Calculated properties

formula, space group, functional, density of electronic states g(E) within roughly 0.2 eV on either side of the Fermi level [states/eV per atom], maximum atom-resolved spin moment [μ_B], maximum on-site orbital magnetic moment (absolute value) [μ_B]
NiK2Sr2O2Se2, I4/mmm, rev-vdW-DF2+SOC, 0.369, 1.051, 0.124